Calculated properties

Sc_W defect in a free-standing 2H-WS2 monolayer by r2SCAN+rVV10 (remark: a further charge may be stable) → most stable charge with Fermi level in mid gap -1 e
F-decorated O vacancy near the interface of amorphous SiO2 on amorphous InGaZnO4 (interface model 2), depth in a-InGaZnO4 = 0.5 Å, relative to interface 2 by r2SCAN (remark: one site in one model; shallow levels aren't counted) → stable charge across the gap of amorphous InGaZnO4 1 e
wurtzite GaN with Gd on 33.3% of the cation sites, (0001) film at +2% biaxial strain, one quasi-random Ga32Gd16N48 cell by LDA (remark: not checked against measurements) → longitudinal sound speed along c at open circuit 5.81 km/s
tellurium adatom on a single layer of GaTe in vacuum, with no substrate by dielectric-dependent range-separated hybrid r2SCAN (remark: such values missed their lab check) → transition level above valence band (-1/-2) 3.07 eV, transition level below conduction band (-1/-2) -0.24 eV, transition level relative to the vacuum level (-1/-2) -3.02 eV
gas-phase reaction VOCl3 → VCl3 + O by ωB97M-V//PBE0-D3(BJ) (remark: not checked against measurements; unsure, as CCSD(T) disagrees) → bond dissociation enthalpy at 298 K 489.6 kJ/mol, Gibbs energy of reaction at 298 K and 1 bar 442 kJ/mol, Gibbs energy of reaction at 500 K and 1 bar 410 kJ/mol, Gibbs energy of reaction at 700 K and 1 bar 378 kJ/mol
neutral C atom interacting with a neutral Ar atom in vacuum, lowest-lying state found, classical elastic scattering, repulsive part of the interaction, vs. relative kinetic energy by scalar-relativistic ωB97M-V (remark: not checked against measurements) → momentum-transfer cross section (at 100 eV) 2.07 Å², momentum-transfer cross section (at 300 eV) 1.11 Å², momentum-transfer cross section (at 1000 eV) 0.440 Å², momentum-transfer cross section (at 3000 eV) 0.168 Å²
CCHCHCC adsorbed on Mo(111) by rev-vdW-DF2 (remark: this method missed its lab check) → formation energy (against CH4(g) and H2(g)) 4.21 eV
gas-phase dissociative ionization e⁻ + Sn(NEtMe)3 → Sn(NEtMe)2 + NEtMe⁺ (rearranged) + 2 e⁻ by B2GP-PLYP-D3(BJ)//ωB97X-D3(BJ) (remark: not checked against measurements) → thermochemical threshold energy at 0 K 5.91 eV